Computed values

- triclinic CuAsO2 (P-1), 2D form, 2 layers: LDA+U ionisation energy 5.18 eV
- In4AlGa3S6Se2, sheet: PBEsol ionisation energy 6.21 eV
- trigonal RaCd2P2 (P-3m1), (11-20) face, 8.8 Å film: r2SCAN+SOC ionisation energy 3.87 eV
- LiAuC2 (P-6m2), (11-20) surface, 9.4 Å film: PBEsol ionisation energy 5.91 eV
- cubic CaZrF6 (Fm-3m), (001) face, 8.5 Å film: r²SCAN ionisation energy 10.18 eV
- HfS2, titanium replacing hafnium (Ti_Hf) in a sheet, 6.25% Ti: PBEsol ionisation energy 6.26 eV
- CsCdAs (P4/nmm), (100) surface, 11.5 Å film: HISS ionisation energy 3.33 eV
- cubic Cs2KNiF6 (Fm-3m), (110) face, 9.4 Å film: PBEsol (remark: doubtful: the cell isn't fully relaxed) ionisation energy 4.99 eV
- KGeF3, (100) slab, about 14 Å thick (on the ordered crystal's own axes): r²SCAN ionisation energy 5.38 eV
- Rb2KAt3 (P-3m1), (11-20) surface, 10.4 Å film: rev-vdW-DF2 ionisation energy 5.15 eV
- Ca2ZrO4 (Pbam), (010) surface, 9.8 Å film: PBEsol ionisation energy 5.08 eV
- monoclinic MgY2Te4 (C2/m), (010) face, 4.3 Å film: SCAN+rVV10 ionisation energy 6.14 eV
- monoclinic Hf2SnSSe5 (Cm), 2D form, 2 layers: HSE06+D3 ionisation energy 6.46 eV
- tetragonal Tl2HgGeTe4 (I-42m), (100) face, 8.3 Å film: r²SCAN ionisation energy 5.39 eV
- orthorhombic Sn3Si6C (Imm2), (010) face, 3.9 Å film: r²SCAN ionisation energy 4.88 eV
- monoclinic BaSrCrO4 (P2_1/m), (110) face, 8.0 Å film: r2SCAN+rVV10 ionisation energy 2.66 eV